{"compound": "Sc2TaNbRu4Si4", "space_group": "Pm", "method": "DFT-PBE", "enthalpy of formation [eV/atom]": -0.76}
{"compound": "Ga3NSb2 (100) surface", "space_group": "I-4m2", "system": "7.8 Å film", "method": "DFT-PBEsol", "vacuum work function [eV]": 4.28}
{"compound": "Li6CuAl", "space_group": "P-6m2", "method": "PET-OMAD-S (machine-learned potential)", "compression modulus [GPa]": 25}
{"compound": "CdHg4Se4Te", "space_group": "Imm2", "system": "Tl-for-Hg substitution (TlHg) (site 4 of 4), 1 in 12", "method": "DFT-PBE", "unit-cell parameter a [Å]": 4.503, "b [Å]": 4.503, "unit-cell edge length c [Å]": 31.71, "average of the 4 shortest interatomic distances from the doping site [Å]": 2.883, "relative change in volume per atom [%]": 1.440}